At the vdW-DF-cx level, Al2S3 in Cc (on the lattice of Al2Se3) shows an effective mass of electrons of 0.36 m0.

According to r²SCAN, ordered Cd₀.₅Hg₀.₂₅Zn₀.₂₅Te in P3m1 (ordered P3m1 structure with 30% unlike-atom pairs) has an effective mass of electrons of 0.06 m0.

According to r²SCAN, ordered Ge₀.₅Si₂.₅N₄ in Pm (ε = +2% along [010], all other strain components zero) has an effective mass of electrons of 0.45 m0.

At the PBE level, ordered CuGa₀.₅Al₀.₅Se₂ in I4̄ (ε = +3% along [100], all other strain components zero) shows an effective mass of electrons of 0.07 m0.

At the r²SCAN level, ordered ZnSi₀.₂₅Ge₀.₇₅N₂ in P1 shows an effective mass of electrons of 0.24 m0.

According to revPBE+D3(BJ), Si₂GeO₆ in C2 (biaxial ε∥ = +1.5%, (001) plane) has an effective mass of electrons of 0.57 m0.

According to LDA, Pb₂ZrGeN₄ in Cm has an effective mass of electrons of 0.47 m0.

According to r²SCAN, MoSn₂ in P6₄22 (remark: doubtful) has an effective mass of electrons of 0.93 m0.

At the AM05 level, ordered CsTa₀.₅Nb₀.₅O₃ in P4/mmm shows an effective mass of electrons of 0.40 m0.

According to LDA, ordered Sn₀.₂Si₀.₈C in I4̄m2 (biaxial ε∥ = +3%, (100) plane) has an effective mass of electrons of 0.30 m0.

According to PBEsol, lanthanum oxychloride (LaOCl) in P4/nmm has an effective mass of electrons of 0.70 m0.

At the r²SCAN level, a sheet of In₆Se₅S (under an in-plane biaxial strain of +2%) shows an effective mass of electrons of 0.20 m0.

According to LDA, Na3NbSe4 in I-43m has an effective mass of electrons of 0.82 m0.

At the PBE+D2 level, zirconium tetrachloride (ZrCl₄) in P2/c (under an applied pressure of 3 GPa) shows an effective mass of electrons of 1.83 m0.

At the rev-vdW-DF2 level, GeBi₃SbTe₇ in P3m1 (biaxial ε∥ = +2.4%, (0001) plane) (remark: doubtful: the gap is so narrow that the bands may be inverted) shows an effective mass of electrons of 0.11 m0.

According to WC, YSc₂In₂N₅ in P1̄ has an effective mass of electrons of 0.45 m0.

According to PBEsol, yttrium niobate (YNbO₄) in P4̄m2 (remark: doubtful) has an effective mass of electrons of 0.58 m0.

According to PBEsol, B₅N₂Sb₂As in C2 has an effective mass of electrons of 0.27 m0.

According to PBE, β-copper mercury iodide in I4̄2m has an effective mass of electrons of 0.18 m0.

According to PBE, Pb₂LaNbO₆ in Pmm2 has an effective mass of electrons of 0.41 m0.

At the AM05 level, Tl₂Na₃Ag₃Se₄ in Cm shows an effective mass of electrons of 0.58 m0.

At the LDA level, Na₂PtO₂ in Immm (biaxial ε∥ = +2.4%, (001) plane) shows an effective mass of electrons of 0.90 m0.

At the rVV10 level, GeZnO2 in P21/m (on the lattice of SnZnO2) shows an effective mass of electrons of 0.38 m0.

In the lab, GaP (zincblende, F-43m) shows an electron mass of 0.35 m_e (X minimum). At the PBEsol level, wurtzite gallium phosphide in P6₃mc shows an effective mass of electrons of 0.17 m0.

At the RPBE+D3 level, ordered Ga₀.₅Al₀.₅P in P4̄m2 (biaxial ε∥ = -2.4%, (100) plane) shows an effective mass of electrons of 0.34 m0.

At the r2SCAN+rVV10 level, TiSiS₄ in P4̄m2 shows an effective mass of electrons of 1.82 m0.

According to PBE, YScGaN₃ in Imm2 has an effective mass of electrons of 0.37 m0.

At the PBE level, MgZn₃Cd₂O₆ in Cm (biaxial ε∥ = -1%, (100) plane) shows an effective mass of electrons of 0.13 m0.

According to PBE, a sheet of ScSbSeTe₂ has an effective mass of electrons of 0.14 m0.

At the PBEsol level, ordered Sn₀.₅Ge₀.₅N in Ima2 (biaxial ε∥ = -2.25%, (001) plane) shows an effective mass of electrons of 0.26 m0.

According to RPBE+D3, Ga2AlAs3 in P63mc has an effective mass of electrons of 0.05 m0.

At the PBEsol level, Na₃NbS₄ in I4̄3m shows an effective mass of electrons of 1.09 m0.